DFT results

r²SCAN with a full core hole predicts that an O atom (neighbours Ga at 1.85 Å (which has 4 O), Zn at 1.91 Å (4 O), Zn at 1.97 Å (4 O)) in amorphous InGaZnO4 (cooled at 270 K/ps) (defect-free, quenched sample 1, 1 eV broadening, energy scale calibrated to ZnO's measured peak) (remark: not checked against measurements; a learned potential made the glass) has a peak cross-section of the O K-edge absorption (1st of 2 peaks) of 1.05 Mb and a peak cross-section of the O K-edge absorption (2nd of 2 peaks) of 0.56 Mb.